DFT results

formula, space group, system, functional, result
CsCl-type IrAl, -, -0.5% biaxial strain parallel to (001), DFT (r2SCAN), "energy relative to the unstrained cell 1.028 meV/atom; mean in-plane stress, positive in tension -2.132 GPa"
zinc-blende SiGe, F-43m, "-2.4% biaxial strain in the (001) plane, other dimensions held", DFT-PBE, "energy relative to the unstrained cell 14.95 meV/atom; mean in-plane stress, positive in tension -4.743 GPa"
ordered Sc0.5Ga0.5N, #166, +0.5% biaxial strain parallel to (0001), PET-MAD-S 1.6 (machine-learned potential), "energy relative to the unstrained cell 0.861 meV/atom; mean in-plane stress, positive in tension 2.646 GPa"
zinc oxide, -, +2% [0001] uniaxial strain, Tersoff (force field), "energy relative to the unstrained cell 2.211 meV/atom; uniaxial stress, positive in tension 3.085 GPa"
SrMg2Sb2, #164, +2% biaxial strain parallel to (0001), PET-OMat-S+D3(BJ) (machine-learned potential), "energy relative to the unstrained cell 6.448 meV/atom; mean in-plane stress, positive in tension 1.690 GPa"
B2NP, #8, +1.5% [010] uniaxial strain, GFN1-xTB (tight binding), "energy relative to the unstrained cell 3.276 meV/atom; uniaxial stress, positive in tension 7.341 GPa"
alpha-Sn, Fd-3m, +1% uniaxial strain along [111], PET-OMat-S (machine-learned potential), "energy relative to the unstrained cell 0.624 meV/atom; uniaxial stress, positive in tension 0.536 GPa"
alpha-lithium aluminate, -, +1.6% biaxial strain parallel to (11-20), rigid-ion Morse (force field), "energy relative to the unstrained cell 4.500 meV/atom; mean in-plane stress, positive in tension 5.508 GPa"
antifluorite lithium sulfide, #225, +2.4% biaxial strain parallel to (111), SevenNet-0 (machine-learned potential), "energy relative to the unstrained cell 4.302 meV/atom; mean in-plane stress, positive in tension 1.767 GPa"
SiC, P3m1, -1.5% biaxial strain in the (0001) plane, r²SCAN+D4, "energy relative to the unstrained cell 9.498 meV/atom; mean in-plane stress, positive in tension -9.450 GPa"
antifluorite Na2S, Fm-3m, +1% biaxial strain in the (001) plane, DFT (LDA), "energy relative to the unstrained cell 0.947 meV/atom; mean in-plane stress, positive in tension 0.677 GPa"
cubic boron nitride, -, -1.5% biaxial strain parallel to (001), DFT-PBE, "energy relative to the unstrained cell 7.572 meV/atom; mean in-plane stress, positive in tension -13.74 GPa"
zinc-blende BP, F-43m, +0.75% uniaxial strain along [111], DFT (r2SCAN), "energy relative to the unstrained cell 0.819 meV/atom; uniaxial stress, positive in tension 3.134 GPa"
ordered Sn0.25Si0.75, #115, "-2.4% strain along [100], no Poisson relaxation", TPSS, "energy relative to the unstrained cell 6.397 meV/atom; uniaxial stress, positive in tension -3.669 GPa"
InBN2, P-4m2, -1% biaxial strain in the (001) plane, DFT (r2SCAN), "energy relative to the unstrained cell 2.470 meV/atom; mean in-plane stress, positive in tension -3.831 GPa"
wurtzite GaN, P63mc, "+1.6% biaxial strain in the (11-20) plane, other dimensions held", GFN1-xTB (tight binding), "energy relative to the unstrained cell 4.717 meV/atom; mean in-plane stress, positive in tension 3.499 GPa"
LaAuGe, #186, +0.8% [0001] uniaxial strain, DFT-PBEsol, "energy relative to the unstrained cell 0.317 meV/atom; uniaxial stress, positive in tension 0.483 GPa"
hcp rhenium, #194, +2.4% biaxial strain parallel to (0001), PET-MAD-S 1.6 (machine-learned potential), "energy relative to the unstrained cell 23.33 meV/atom; mean in-plane stress, positive in tension 10.60 GPa"
GaBP2, P3m1, +3% biaxial strain in the (0001) plane, MS2, "energy relative to the unstrained cell 21.35 meV/atom; mean in-plane stress, positive in tension 6.927 GPa"
half-Heusler ScNiSb, F-43m, "+2.4% uniaxial strain along [001], other dimensions held", PET-OMat-S+D3(BJ) (machine-learned potential), "energy relative to the unstrained cell 7.086 meV/atom; uniaxial stress, positive in tension 4.985 GPa"
ordered Ge0.25Si0.75, #115, -0.8% biaxial strain parallel to (001), Tersoff (force field), "energy relative to the unstrained cell 1.226 meV/atom; mean in-plane stress, positive in tension -1.193 GPa"
argutite (germanium dioxide), -, -1.2% biaxial strain parallel to (001), SCAN, "energy relative to the unstrained cell 4.170 meV/atom; mean in-plane stress, positive in tension -5.413 GPa"
wurtzite cadmium sulfide, -, "+1.5% (0001) biaxial strain, out-of-plane dimension fixed", DFT-PBEsol, "energy relative to the unstrained cell 3.978 meV/atom; mean in-plane stress, positive in tension 1.966 GPa"
SnGeSi4, #119, "+4.5% (001) biaxial strain, out-of-plane dimension fixed", DFT-PBEsol, "energy relative to the unstrained cell 45.60 meV/atom; mean in-plane stress, positive in tension 6.567 GPa"
ordered Mg0.75Zn0.25O, #139, +1.2% biaxial strain parallel to (001), PET-OMAD-S+D3(BJ) (machine-learned potential), "energy relative to the unstrained cell 2.677 meV/atom; mean in-plane stress, positive in tension 3.759 GPa"
rock-salt zirconium carbide, #225, +3% biaxial strain parallel to (001), PET-OMAD-S (machine-learned potential), "energy relative to the unstrained cell 36.17 meV/atom; mean in-plane stress, positive in tension 13.91 GPa"
AlB2-type magnesium diboride, -, +0.8% [0001] uniaxial strain, CHGNet 0.3.0 (machine-learned potential), "energy relative to the unstrained cell 0.530 meV/atom; uniaxial stress, positive in tension 2.190 GPa"
hcp Ag, P63/mmc, -0.5% biaxial strain in the (0001) plane, GFN1-xTB (tight binding), "energy relative to the unstrained cell 0.427 meV/atom; mean in-plane stress, positive in tension -0.752 GPa"
rock-salt indium monotelluride, -, -1% biaxial strain parallel to (111), CHGNet 0.3.0 (machine-learned potential), "energy relative to the unstrained cell 0.017 meV/atom; mean in-plane stress, positive in tension -0.013 GPa"
monteponite (cadmium oxide), -, +1.5% biaxial strain parallel to (111), DFT (r2SCAN), "energy relative to the unstrained cell 3.828 meV/atom; mean in-plane stress, positive in tension 3.100 GPa"
antifluorite lithium oxide, -, "+1.5% shear, axes [001] and [110]", DFT-PBEsol, energy relative to the unstrained cell 0.329 meV/atom; shear stress 0.880 GPa
zinc-blende boron arsenide, -, +1.6% [001] uniaxial strain, GFN1-xTB (tight binding), "energy relative to the unstrained cell 2.588 meV/atom; uniaxial stress, positive in tension 3.978 GPa"